Simulation summary

At the PBE0 level, triclinic La6TaO12 in P-1, No. 2 (remark: the magnetic order is undecided) shows a largest local moment of 0.48 μB, a μ_0M of 0.04 T and an energy by which FM order is favored over the best competing order of 0.0 meV per magnetic atom. At the r2SCAN meta-GGA level, tetragonal Cu2MnSnTe4 in I-42m, No. 121 shows a largest local moment of 4.34 μB, a μ_0M of 0.00 T and an energy by which FM order is favored over the best competing order of -15 meV per magnetic atom. At the r2SCAN meta-GGA level, FeCo4Ni4 in I4/mmm shows a largest local moment of 2.96 μB, a μ_0M of 1.57 T, a magnitude of the spin polarization at the Fermi level of 60 % and an energy by which FM order is favored over the best competing order of 15 meV per magnetic atom. According to r2SCAN+rVV10, tetragonal GdV2O4 in I41/amd, No. 141 (remark: the magnetic order is undecided) has a largest local moment of 6.82 μB, a μ_0M of 0.00 T, a magnitude of the spin polarization at the Fermi level of 0.00 % and an energy by which FM order is favored over the best competing order of -66 meV per magnetic atom. At the r2SCAN meta-GGA level, VFe4Co in P4/mmm shows a largest local moment of 2.96 μB, a μ_0M of 1.71 T and a magnitude of the spin polarization at the Fermi level of 22 %. At the r2SCAN meta-GGA level, L12 VAl3 in Pm-3m shows a largest local moment of 1.86 μB, a μ_0M of 0.00 T, a magnitude of the spin polarization at the Fermi level of 0.00 % and an energy by which FM order is favored over the best competing order of -4 meV per magnetic atom. According to r2SCAN+rVV10, tetragonal PrCoB in P4/nmm, No. 129 (remark: 4f moments left out; the magnetic order is undecided) has a largest local moment of 0.06 μB, a μ_0M of 0.07 T and a magnitude of the spin polarization at the Fermi level of 5 %. According to r2SCAN meta-GGA, Hf4Ru12C3 in P4/mmm (remark: the magnetic order is undecided) has a largest local moment of 0.28 μB, a μ_0M of 0.00 T, a magnitude of the spin polarization at the Fermi level of 0.00 % and an energy by which FM order is favored over the best competing order of -1 meV per magnetic atom. At the r2SCAN+U level, Ca3Cr2Si3O12 in Ia-3d shows a largest local moment of 2.46 μB, a μ_0M of 0.00 T and an energy by which FM order is favored over the best competing order of -1 meV per magnetic atom. According to r2SCAN meta-GGA, hexagonal Ti2Mn3Si in P63/mmc, No. 194 (remark: the magnetic order is undecided) has a largest local moment of 2.35 μB, a μ_0M of 0.17 T and a magnitude of the spin polarization at the Fermi level of 19 %. At the r2SCAN+U level, triclinic LaBi3Ni4O12 in P1, No. 1 shows a largest local moment of 1.66 μB, a μ_0M of 0.00 T and an energy by which FM order is favored over the best competing order of -66 meV per magnetic atom. According to r2SCAN meta-GGA, triclinic Be35FeSe36 in P1, No. 1 has a largest local moment of 3.26 μB, a μ_0M of 0.00 T and an energy by which FM order is favored over the best competing order of -1 meV per magnetic atom. According to r2SCAN meta-GGA, MgNi6Ga6 in P6/mmm (remark: the magnetic order is undecided) has a largest local moment of 0.13 μB, a μ_0M of 0.05 T, a magnitude of the spin polarization at the Fermi level of 22 % and an energy by which FM order is favored over the best competing order of 1 meV per magnetic atom. At the r2SCAN+U+rVV10 level, orthorhombic Ni2Mn3O8 in Pmn21, No. 31 shows a largest local moment of 2.59 μB, a μ_0M of 0.45 T and an energy by which FM order is favored over the best competing order of -47 meV per magnetic atom. According to r2SCAN+rVV10, orthorhombic Ba2MnTe3 in Pnma, No. 62 has a largest local moment of 4.30 μB, a μ_0M of 0.00 T and an energy by which FM order is favored over the best competing order of -33 meV per magnetic atom. According to HSEsol, monoclinic Ca7CrSn4Se16 in C2/m, No. 12 has a largest local moment of 3.00 μB and a μ_0M of 0.04 T. According to r2SCAN meta-GGA, GdCo4B in P6/mmm has a largest local moment of 7.23 μB, a μ_0M of 0.40 T, a magnitude of the spin polarization at the Fermi level of 32 % and an energy by which FM order is favored over the best competing order of -49 meV per magnetic atom. Measurements on it find a saturation moment per atom of 0.542 μB. At the r2SCAN+rVV10 level, Sc3BiO in Pm-3m (remark: the magnetic order is undecided) shows a largest local moment of 0.31 μB, a μ_0M of 0.27 T, a magnitude of the spin polarization at the Fermi level of 28 % and an energy by which FM order is favored over the best competing order of 3 meV per magnetic atom. According to r2SCAN meta-GGA, monoclinic FeCo4Al in C2/m, No. 12 has a largest local moment of 2.99 μB, a μ_0M of 1.64 T, a magnitude of the spin polarization at the Fermi level of 60 % and an energy by which FM order is favored over the best competing order of 59 meV per magnetic atom. At the r2SCAN+U level, orthorhombic Sr2Pb2CuFeO6 in Pmc21, No. 26 shows a largest local moment of 3.86 μB, a μ_0M of 0.00 T and an energy by which FM order is favored over the best competing order of -216 meV per magnetic atom. According to r2SCAN+rVV10, triclinic PdMo7Se16 in P1, No. 1 has a largest local moment of 0.34 μB, a μ_0M of 0.00 T and an energy by which FM order is favored over the best competing order of -12 meV per magnetic atom. At the r2SCAN meta-GGA level, orthorhombic MnRh6Zn5 in Cmmm, No. 65 shows a largest local moment of 3.64 μB, a μ_0M of 0.00 T, a magnitude of the spin polarization at the Fermi level of 0.00 % and an energy by which FM order is favored over the best competing order of -51 meV per magnetic atom. At the r2SCAN+U+rVV10 level, MgNi2O4 in I41/amd shows a largest local moment of 0.97 μB, a μ_0M of 0.34 T and an energy by which FM order is favored over the best competing order of 4 meV per magnetic atom. At the r2SCAN+rVV10 level, monoclinic Mg4VO5 in C2/m, No. 12 shows a largest local moment of 2.14 μB, a μ_0M of 0.00 T and an energy by which FM order is favored over the best competing order of -191 meV per magnetic atom.